First-principles data

[r²SCAN+rVV10] La,Cl-codoped monoclinic ZrO₂ (P21/c) with La on 6.25% of cation sites and Cl on 3.12% of anion sites, stress-free, one quasi-random Zr30La2O62Cl2 cell: cell angle beta = 98.4 deg, cell volume divided by the number of cation sites = 35.97 Å3
[r²SCAN+rVV10] monoclinic (P21/c) ZrO2 with Sc on 12.5% of the cation sites and compensating vacancies on 3.12% of the O sites, clamped to the polar phase's (001) plane at -2% biaxial strain, in its own lowest orientation, one quasi-random Zr28Sc4O62 cell: cell angle beta = 97.9 deg, cell volume divided by the number of cation sites = 33.90 Å3, average in-plane stress (positive = tensile, negative = compressive) = -10.1 GPa
[r²SCAN+rVV10] La,H-codoped monoclinic Hf₀.₅Zr₀.₅O₂ (P21/c) with La on 3.12% of cation sites and H on 1.56% of anion sites, stress-free, one quasi-random Zr16Hf15LaO63H cell: cell angle beta = 98.9 deg, cell volume divided by the number of cation sites = 34.94 Å3
[r²SCAN+rVV10] monoclinic P21/c ZrO₂ co-doped with La (3.12%) and V (3.12%) on the cation sublattice, stress-free, one quasi-random Zr30LaVO64 cell: cell angle beta = 98.9 deg, cell volume divided by the number of cation sites = 35.51 Å3